First-principles data

compound; system; functional; remark; result
amorphous Ga2O3; "Ga atom (neighbours O at 1.81, 1.85, 1.86 and 1.86 Å; nearest metal Ga at 2.76 Å; 4.61 Å from the defect) at an O vacancy holding one H (charge 0; as H on metal; the missing O was bonded to 3 Ga; nearest metals Ga at 1.7 Å, Ga at 2.5 Å, Ga at 2.7 Å, Ga at 3.2 Å and Ga at 3.7 Å)"; HSE06 on r2SCAN geometries; "a learned potential made the glass; this form is never the stable one in HSE06"; "site-projected s spin magnetisation (PAW sphere) 0.002 electrons; p spin population ρp inside the atom's PAW sphere 0.002 electrons; d contribution to the atomic spin moment inside the PAW sphere 0.001 electrons"
amorphous ternary oxide containing gallium and zinc in a mole ratio of 5 to 1; "H atom (neighbours Ga at 1.62 Å (which has 3 O), Zn at 1.79 Å (3 O); nearest O at 2.58 and 2.61 Å) at an O vacancy with one H 2.2 Å away (charge 0; as H on metal; the missing O was bonded to 2 Ga and 1 Zn; the metals nearest to the vacant site are Ga at 1.8 Å, Ga at 2.0 Å, Zn at 2.4 Å, Ga at 3.1 Å and Ga at 3.1 Å)"; HSE06 on r2SCAN geometries; "a learned potential made the glass; this form is never the stable one in HSE06"; site-projected s spin magnetisation (PAW sphere) 0.001 electrons
a-InGaZnO4 at a low density of 5.53 g/cm³; "O atom (neighbours Zn at 1.95 Å (which has 4 O), In at 2.08 Å (5 O), In at 2.08 Å (5 O); 3.44 Å from the defect) at an O vacancy with one H 3.2 Å away (charge 0; as H on metal; the missing O was bonded to 3 In and 1 Ga; the metals nearest to the vacant site are In at 1.9 Å, Zn at 2.1 Å, In at 2.3 Å, Ga at 3.0 Å and Ga at 3.5 Å)"; LAK on r2SCAN geometries; "a learned potential made the glass; this form is never the stable one in HSE06"; "site-projected s spin magnetisation (PAW sphere) 0.006 electrons; p spin population ρp inside the atom's PAW sphere 0.055 electrons"
amorphous In-Ga-Zn oxide (In:Ga:Zn = 1:1:2); "O atom (neighbours Zn at 1.98 Å (which has 5 O), Zn at 2.03 Å (3 O), Ga at 2.05 Å (5 O), In at 2.09 Å (4 O); 2.38 Å from the defect) at an O vacancy with one H 4.7 Å away (charge 0; as H on metal; the missing O was bonded to 1 In and 2 Zn; the metals nearest to the vacant site are In at 1.6 Å, Zn at 2.2 Å, Zn at 2.4 Å, Zn at 3.1 Å and Ga at 3.4 Å)"; LAK on r2SCAN geometries; "a learned potential made the glass; it may ionize in a larger cell; this form is never the stable one in HSE06"; "site-projected s spin magnetisation (PAW sphere) 0.005 electrons; p spin population ρp inside the atom's PAW sphere 0.081 electrons"
amorphous ternary oxide containing gallium and zinc in a mole ratio of 2 to 1; "H atom (neighbours Ga at 1.62 Å (which has 3 O), Zn at 1.88 Å (3 O); nearest O at 2.55 and 2.72 Å) at an O vacancy holding one H (charge 0; as H on metal; the missing O was bonded to 2 Ga and 1 Zn; nearest metals Ga at 1.7 Å, Ga at 1.9 Å, Zn at 2.0 Å, Zn at 3.1 Å and Ga at 3.3 Å)"; HSE06 on r2SCAN geometries; "a learned potential made the glass; it may ionize in a larger cell; this form is never the stable one in HSE06"; site-projected s spin magnetisation (PAW sphere) 0.023 electrons
amorphous In-Ga-Zn oxide (In:Ga:Zn = 2:3:1); "O atom (neighbours Ga at 1.85 Å (which has 4 O), Ga at 1.85 Å (5 O), In at 2.12 Å (3 O); 4.66 Å from the defect) at an O vacancy holding one H (charge 0; as H on metal; the missing O was bonded to 1 In and 2 Ga; nearest metals Ga at 1.8 Å, Ga at 2.0 Å, In at 2.5 Å, In at 2.6 Å and Ga at 3.5 Å)"; HSE06 on r2SCAN geometries; "a learned potential made the glass; it may ionize in a larger cell; this form is never the stable one in HSE06"; "site-projected s spin magnetisation (PAW sphere) 0.011 electrons; p spin population ρp inside the atom's PAW sphere 0.042 electrons"
amorphous 2:1:1 indium-gallium-zinc oxide; "O atom (neighbours In at 2.16 Å (which has 6 O), In at 2.20 Å (4 O), In at 2.30 Å (6 O), In at 2.32 Å (6 O); 3.62 Å from the defect) at an O vacancy holding one H (charge 0; as H on metal; the missing O was bonded to 3 In and 1 Zn; nearest metals In at 2.0 Å, In at 2.1 Å, In at 2.4 Å, Zn at 2.5 Å and Zn at 3.5 Å)"; r²SCAN; "a learned potential made the glass; it may ionize in a larger cell; this form is never the stable one in HSE06"; "site-projected s spin magnetisation (PAW sphere) 0.008 electrons; p spin population ρp inside the atom's PAW sphere 0.049 electrons"
amorphous 3:1:1 indium-gallium-zinc oxide; "O atom (neighbours Ga at 1.84 Å (which has 3 O), In at 2.10 Å (6 O), In at 2.17 Å (5 O); 3.07 Å from the defect) at an O vacancy with one H 2.9 Å away (charge 0; as H on metal; the missing O was bonded to 2 In, 1 Ga and 1 Zn; the metals nearest to the vacant site are Ga at 1.6 Å, In at 2.2 Å, In at 2.3 Å, Zn at 2.4 Å and Ga at 3.2 Å)"; r²SCAN; "a learned potential made the glass; the structure isn't a minimum in HSE06; it may ionize in a larger cell; this form is never the stable one in HSE06"; "site-projected s spin magnetisation (PAW sphere) 0.005 electrons; p spin population ρp inside the atom's PAW sphere 0.048 electrons"